Simulation summary

When solid-state Si2Br6 (C2/m phase, molecular solid, 1 formula unit in each primitive cell) is calculated with r2SCAN-D4//rev-vdW-DF2 (remark: the same calculation in rev-vdW-DF2 missed its lab check on differences between like compounds; melting and decomposition are ignored), the log10 of the vapor pressure in Pa (25 °C) is 2.5, the log10 of the vapor pressure in Pa (75 °C) is 4.2, the log10 of the vapor pressure in Pa (125 °C) is 5.5 and the sublimation temperature at a vapor pressure of 1 Torr is 289 K.
We ran PBE0-D4//rev-vdW-DF2 on solid Ti2(OiPr)4Cl4 (molecular solid, P21/c, 2 f.u. per primitive cell) (remark: the same calculation in rev-vdW-DF2 missed its lab check on differences between like compounds; melting and decomposition are ignored; this method overstates metal-organics' vapor pressures, on average over tenfold; a very soft mode may overstate the entropy and pressure) and found that its log10 of the vapor pressure in Pa (-25 °C) is 1.5, its log10 of the vapor pressure in Pa (25 °C) is 4.5, its log10 of the vapor pressure in Pa (75 °C) is 6.7 and its sublimation temperature at a vapor pressure of 1 Torr is 258 K.
When solid Ga(C3H9OP)Cl3 (C3H9OP has SMILES CP(C)(C)=O) (molecular crystal, space group Cc, 2 formula units per primitive cell) is calculated with r2SCAN+rVV10//rev-vdW-DF2 (remark: the same calculation in rev-vdW-DF2 missed its lab check on differences between like compounds; melting and decomposition are ignored), the log10 of the vapor pressure in Pa (25 °C) is -5.3, the log10 of the vapor pressure in Pa (125 °C) is 0.0, the log10 of the vapor pressure in Pa (175 °C) is 1.7, the log10 of the vapor pressure in Pa (225 °C) is 3.1 and the sublimation temperature at a vapor pressure of 1 Torr is 462 K.
We ran rev-vdW-DF2 on solid-state WSF4 (chain structure, space group Pca21, 8 formula units per primitive cell) (remark: this method missed its lab check on differences between like compounds; melting and decomposition are ignored; this functional's sublimation energies depend on the pseudopotentials) and found that its log10 of the vapor pressure in Pa (-50 °C) is -0.5, its log10 of the vapor pressure in Pa (0 °C) is 2.2, its log10 of the vapor pressure in Pa (25 °C) is 3.2, its log10 of the vapor pressure in Pa (50 °C) is 4.1 and its sublimation temperature at a vapor pressure of 1 Torr is 271 K.
When solid Ga2(NHtBu)2Cl4 (molecular solid, P21/c, 2 f.u. per primitive cell) is calculated with r2SCAN-D4//rev-vdW-DF2 (remark: the same calculation in rev-vdW-DF2 missed its lab check on differences between like compounds; melting and decomposition are ignored; this method overstates metal-organics' vapor pressures, on average over tenfold; a very soft mode may overstate the entropy and pressure), the log10 of the vapor pressure in Pa (25 °C) is -2.2, the log10 of the vapor pressure in Pa (100 °C) is 1.6, the log10 of the vapor pressure in Pa (150 °C) is 3.4, the log10 of the vapor pressure in Pa (200 °C) is 4.8 and the sublimation temperature at a vapor pressure of 1 Torr is 387 K.
We ran PBE0-D4//rev-vdW-DF2 on solid ZrCl4 (chain structure, space group P2/c, 2 formula units per primitive cell) (remark: the same calculation in rev-vdW-DF2 missed its lab check on differences between like compounds; melting and decomposition are ignored) and found that its log10 of the vapor pressure in Pa (25 °C) is -1.0, its log10 of the vapor pressure in Pa (75 °C) is 1.2, its log10 of the vapor pressure in Pa (125 °C) is 2.9, its log10 of the vapor pressure in Pa (175 °C) is 4.2 and its sublimation temperature at a vapor pressure of 1 Torr is 373 K.
We ran rev-vdW-DF2 on solid Al2(dmae)2Cl4 (hypothetical P21/c molecular crystal with 2 formula units in the primitive cell, packing taken from the Ga analog) (remark: this method missed its lab check on differences between like compounds; melting and decomposition are ignored; this method overstates metal-organics' vapor pressures, on average over tenfold; this functional's sublimation energies depend on the pseudopotentials) and found that its log10 of the vapor pressure in Pa (25 °C) is -9.6, its log10 of the vapor pressure in Pa (225 °C) is 0.6, its log10 of the vapor pressure in Pa (275 °C) is 1.9, its log10 of the vapor pressure in Pa (325 °C) is 3.1 and its sublimation temperature at a vapor pressure of 1 Torr is 556 K.
We ran r2SCAN-D4//rev-vdW-DF2 on solid Mo(C5H12N2S)(CO)5 (C5H12N2S has SMILES CN(C)C(=S)N(C)C) (molecular crystal, space group P21/c, 4 formula units per primitive cell) (remark: the same calculation in rev-vdW-DF2 missed its lab check on differences between like compounds; melting and decomposition are ignored; this method overstates metal-organics' vapor pressures, on average over tenfold) and found that its log10 of the vapor pressure in Pa (25 °C) is -2.2, its log10 of the vapor pressure in Pa (75 °C) is 0.8, its log10 of the vapor pressure in Pa (125 °C) is 3.0, its log10 of the vapor pressure in Pa (175 °C) is 4.7 and its sublimation temperature at a vapor pressure of 1 Torr is 377 K.
We ran PBE0-D4//rev-vdW-DF2 on solid Al(PMe3)Cl3 (molecular solid, P21/m, 2 f.u. per primitive cell) (remark: the same calculation in rev-vdW-DF2 missed its lab check on differences between like compounds; melting and decomposition are ignored; this method overstates metal-organics' vapor pressures, on average over tenfold) and found that its log10 of the vapor pressure in Pa (25 °C) is -1.9, its log10 of the vapor pressure in Pa (75 °C) is 0.6, its log10 of the vapor pressure in Pa (125 °C) is 2.5, its log10 of the vapor pressure in Pa (175 °C) is 3.9 and its sublimation temperature at a vapor pressure of 1 Torr is 388 K.
We ran r2SCAN-D4//rev-vdW-DF2 on solid Al2(C7H13N2)2(Me)4 (C7H13N2 has SMILES CC(C)[N-]C1=NCCC1) (molecular solid, P21/c, 2 f.u. per primitive cell) (remark: the same calculation in rev-vdW-DF2 missed its lab check on differences between like compounds; melting and decomposition are ignored; this method overstates metal-organics' vapor pressures, on average over tenfold) and found that its log10 of the vapor pressure in Pa (25 °C) is -1.5, its log10 of the vapor pressure in Pa (50 °C) is 0.0, its log10 of the vapor pressure in Pa (100 °C) is 2.5, its log10 of the vapor pressure in Pa (150 °C) is 4.4 and its sublimation temperature at a vapor pressure of 1 Torr is 364 K.